{"formula": "Cd2HgSTe2", "sg": "I-4m2", "xc": "DFT (PBEsol)", "stiffness matrix element C44 [GPa]": 20.39, "Poisson's ratio νH in the Hill approximation": 0.359, "polycrystalline longitudinal elastic wave velocity vl [km/s]": 3.221, "transverse wave speed cT in a polycrystalline solid [km/s]": 1.510, "Debye temperature from elastic constants [K]": 161.3}
{"formula": "tetragonal RbZnAs", "sg": "P4/nmm", "xc": "PET-MAD-S 1.6 (machine-learned potential)", "stiffness matrix element C44 [GPa]": 13.83, "Poisson's ratio νH in the Hill approximation": 0.200, "polycrystalline longitudinal elastic wave velocity vl [km/s]": 2.994, "transverse wave speed cT in a polycrystalline solid [km/s]": 1.834, "Debye temperature from elastic constants [K]": 202.3}
{"formula": "tetragonal HfCuGa2", "sg": "P4/mmm", "xc": "PET-OMAD-S (machine-learned potential)", "stiffness matrix element C44 [GPa]": 69.19, "Poisson's ratio νH in the Hill approximation": 0.279, "polycrystalline longitudinal elastic wave velocity vl [km/s]": 4.405, "transverse wave speed cT in a polycrystalline solid [km/s]": 2.441, "Debye temperature from elastic constants [K]": 325.5}
{"formula": "rhombohedral Ag3NbS3Se", "sg": "R3m", "xc": "PET-OMat-S (machine-learned potential)", "stiffness matrix element C44 [GPa]": 16.54, "Poisson's ratio νH in the Hill approximation": 0.284, "polycrystalline longitudinal elastic wave velocity vl [km/s]": 3.038, "transverse wave speed cT in a polycrystalline solid [km/s]": 1.669, "Debye temperature from elastic constants [K]": 181.2}
{"formula": "Hf2MoRu", "sg": "P4/mmm", "xc": "SevenNet-l3i5 (machine-learned potential)", "stiffness matrix element C44 [GPa]": 20.00, "Poisson's ratio νH in the Hill approximation": 0.418, "polycrystalline longitudinal elastic wave velocity vl [km/s]": 4.025, "transverse wave speed cT in a polycrystalline solid [km/s]": 1.512, "Debye temperature from elastic constants [K]": 195.9}
{"formula": "trigonal ScPd2AgGa2", "sg": "P-3m1", "xc": "PET-OMat-S (machine-learned potential)", "stiffness matrix element C44 [GPa]": 30.35, "Poisson's ratio νH in the Hill approximation": 0.355, "polycrystalline longitudinal elastic wave velocity vl [km/s]": 4.296, "transverse wave speed cT in a polycrystalline solid [km/s]": 2.038, "Debye temperature from elastic constants [K]": 266.6}
{"formula": "tetragonal ordered In0.5Sc0.5BN2", "sg": "I-42m", "xc": "PET-OMAD-S (machine-learned potential)", "stiffness matrix element C44 [GPa]": 49.59, "Poisson's ratio νH in the Hill approximation": 0.332}
{"formula": "tetragonal Mg4RhNi", "sg": "I422", "xc": "DFT (PBEsol)", "stiffness matrix element C44 [GPa]": 33.21, "orientationally averaged unscreened plasma frequency [eV]": 5.561, "unscreened plasma energy in the basal plane [eV]": 5.999, "Drude plasma frequency for light polarized along c [eV]": 4.560, "ρ0λ averaged over transport directions [10⁻¹⁶ Ω m²]": 11.87, "product of resistivity and electron mean free path in the ab plane [10⁻¹⁶ Ω m²]": 10.29}